Computed values

r2SCAN meta-GGA run on an N vacancy near the interface of Al2O3 on Al0.25Ga0.75N(0001), 1.5 Å into the Al0.25Ga0.75N from interface 1, the Ga face, (0001), of Al0.25Ga0.75N against Al2O3, at a site bonded to 1 Al + 3 Ga (remark: one site in one model; the defect moves or rebonds away from this site; a lower state of another sort isn't counted; not converged with the cell's size; the same calculation in HSE06 missed its lab check) finished: effective correlation energy U (negative for negative-U behavior), charge state +2 = 0.03 eV